Simulation summary

Within DD-r²SCANH with spin-orbit coupling, KNaPdTe2 [#36] is found to have an E_g^dir − E_g (DD-r2SCANH) of 0.46 eV.

CaNiAl2 [Cmcm] was studied in r2SCAN, where its theoretical density equals 3.40 g/cm^3, its E_hull (compound itself excluded from the hull) equals -18 meV atom⁻¹, its E_coh equals 3.98 eV/atom and its density of states at the Fermi energy equals 0.45 per eV per atom.

PdZr2S4 [#8] was studied in vdW-DF3-opt2, where its theoretical density equals 4.78 g/cm^3.

Rb2Sr(TeO3)2 [R-3] was studied in PBEsol, quasi-harmonic to first order, where its PBEsol coefficient of linear thermal expansion (CLTE) at 300 K, averaged over the three axes equals 26.6 ×10⁻⁶ K⁻¹, its PBEsol Grüneisen parameter γ at 300 K equals 1.50 and its PBEsol thermal pressure coefficient at 300 K equals 2.59 MPa/K.

LiPt2Ge [Fm-3m] was studied in r2SCAN, where its heat of formation equals -0.54 eV/atom.

Within r²SCAN+rVV10, NaLi4InO4 [Pmmn] is found to have a heat of formation of -1.81 eV/atom.

Within r2SCAN, BaNdGaO4 [#19] is found to have a heat of formation of -2.96 eV/atom.

LaVFeB6 [#44] was studied in r2SCAN, where its heat of formation equals -0.55 eV/atom.